DFT results

r²SCAN predicts that MnCu5AgBe3 [P4mm] has a V/N of 11.0 A^3/atom.
r²SCAN gives Er7Ir2Se2 [Imm2] a V/N of 24.0 A^3/atom.
r²SCAN with independent particles and HSE06's gap, at 589 nm gives Sr2ZrTi(BO3)4 [P-1] (gap: HSE06, wavelength: 589, thickness: 500) an index of refraction at λ = 589 nm (if hν is below the direct bandgap) of 1.84 and an optical birefringence at λ = 589 nm (provided ħω is below the direct bandgap) of 0.100.
HSE06 gives BiCsGe [Pnma] a calculated smallest direct gap of 1.96 eV and a calculated band gap with SOC of 1.83 eV.
r²SCAN predicts that B$_{11}$SiZr$_{6}$ [P$\bar{6}$2m] (spin-orbit: if heavy) has a ρ$_{ph}$(300 K) along the best-conducting direction (r2SCAN, SOC-corrected where applicable) of 6.93 μΩ-cm, a resistivity along the most resistive direction divided by that along the least resistive (r²SCAN, any spin-orbit correction included) of 1.24, a phonon-limited resistivity at 77 K from the Ziman formula (r2SCAN, including any spin-orbit correction) of 0.42 μΩ-cm, a phonon-limited TCR at 300 K of 0.499 % per K, a τ$_{Drude}$ (300 K, r2SCAN, SOC-corrected where applicable) of 22.1 fs and a r²SCAN intraband plasma frequency with spin-orbit coupling correction, if any of 5.46 eV.
HSE06 gives GaSbSiTe [P$\bar{6}$m2] a calculated energy band gap of 0.53 eV.
r²SCAN predicts that ordered Hf$_{0.875}$Zr$_{0.125}$O$_{2}$ [P1] has a V/N of 11.2 A^3/atom.
LDA against the same mixture relaxed again predicts that FeK$_{2}$O$_{4}$ [Pnma] (compare: mixture) has a ΔE$_{LDA}$ vs. competing-phase mixture of -229 meV/atom.
r²SCAN predicts that Na4Pt2O [I4/mmm] has a bulk elastic modulus of 74 GPa.
r²SCAN+rVV10 gives KLaSe$_{2}$ [R$\bar{3}$m] a bulk elastic modulus of 36 GPa.
PBEsol predicts that PtGeTe [Pca21] has a G of 68 GPa and an E-modulus of 174 GPa.
HSE06 gives GeHfRu$_{2}$ [Fm$\bar{3}$m] a calculated energy band gap of 0.53 eV.
r²SCAN+U gives Ba$_{2}$MnO$_{6}$Ta [I4/mmm] an enthalpy of formation of -3.08 eV per atom.
AMSET without the carriers' screening of phonons (r²SCAN's bands fitted to HSE06's, with spin-orbit coupling) predicts that CuP$_{3}$Sr [P2$_{1}$2$_{1}$2$_{1}$] (temperature: 600, bands: hse06, carriers: holes, doping: 19) has a hole mobility at 600 K (AMSET) of 28 cm²/Vs, an AMSET-calculated p-type mobility at 600 K along the axis with the second-highest mobility of 18 cm²/Vs, a polar optical phonon (POP) fraction of intrinsic hole scattering at 600 K of 96 %, an intrinsic hole–polar-phonon scattering rate at 600 K of 74.3 per ps, an AMSET-calculated mobility at 600 K for a hole concentration of 10¹⁹ cm⁻³ of 24 cm²/Vs and a σ (p = 10¹⁹ cm⁻³, 600 K, AMSET) of 38 S/cm.
r²SCAN gives Ba2OsO6 [Fm-3m] a mass per unit volume of 6.73 g/cc, a decomposition energy (negative if stable) of 42 meV/atom and a cohesive energy of 5.33 eV per atom.
HSE06 gives OV [P6$_{3}$/mmc] a site magnetic moment (max.) of 2.10 Bohr magnetons and a saturation magnetization of 0.00 T.
r²SCAN gives AlN$_{2}$SiTi$_{4}$ [Pmma] a calculated energy band gap of 0.00 eV.
a switching path (energies and Berry phases in r²SCAN+rVV10) gives RbAg2I3 [Pmn21] a theoretical polarization switching field of 15.8 MV/cm.
r²SCAN predicts that Bi$_{3}$LuO$_{13}$PbSi$_{3}$ [P6$_{3}$] has a mass per unit volume of 7.55 g/cc, a decomposition energy (negative if stable) of 13 meV/atom and a cohesive energy of 5.48 eV per atom.
r²SCAN gives HfN$_{5}$Sc$_{3}$Ti [R3m] a net spin moment of 0.00 μB per atom.
r²SCAN+rVV10 predicts that Ba$_{4}$P$_{4}$Pt$_{3}$Si$_{16}$ [P$\bar{4}$3n] has an enthalpy of formation of -0.50 eV per atom.
r²SCAN predicts that Al$_{2}$LaN$_{3}$ [Cmc2$_{1}$] has a hydrostatic charge constant (d$_{h}$) of 3.8 pC/N, a lowest principal piezoelectric d coefficient (E ∥ polar axis) of -0.6 pC/N, a maximum shear piezoelectric coefficient of 16.1 pC/N and a largest squared coupling factor of the thickness-shear mode of 9.9 %.
r²SCAN predicts that AlAsC$_{6}$ [P6$_{3}$mc] has a mass per unit volume of 2.10 g/cc, a decomposition energy (negative if stable) of 1141 meV/atom and a cohesive energy of 5.53 eV per atom.
r²SCAN predicts that O$_{8}$Sr$_{3}$Ti$_{3}$ [Pmmm] has a mass per unit volume of 4.95 g/cc, a decomposition energy (negative if stable) of 16 meV/atom, a cohesive energy of 6.31 eV per atom and a D(E$_{F}$) of 0.24 per eV per atom.
r²SCAN predicts that Li$_{2}$O$_{2}$Ti [P31m] has a net spin moment of 0.00 μB per atom.
r²SCAN with the gap of HSE06, with independent particles predicts that Ag$_{2}$Se$_{4}$SiSr [I$\bar{4}$2m] has an imaginary refractive index k of the film at 248 nm of 1.39 and an index of refraction of the film at 248 nm of 2.78.
DD-RSH-CAM with spin-orbit coupling gives AsBiO$_{3}$ [P2$_{1}$/c] a calculated energy band gap of 3.92 eV.
r²SCAN+rVV10 predicts that Ga$_{2}$MgTe$_{4}$ [I$\bar{4}$] has a net spin moment of 0.00 μB per atom.
r²SCAN gives Cu$_{2}$Li$_{4}$O [P4/nmm] a bulk elastic modulus of 69 GPa.
r²SCAN+U predicts that MgMo$_{2}$O$_{7}$ [P2$_{1}$/c] has a bulk elastic modulus of 33 GPa.
r²SCAN+rVV10 gives the (011) surface of Si2O3Se [Ima2] a specific surface energy of 1.08 J m-2.
r²SCAN predicts that BeCrLuO$_{4}$ [Pnma] has a V/N of 10.5 A^3/atom.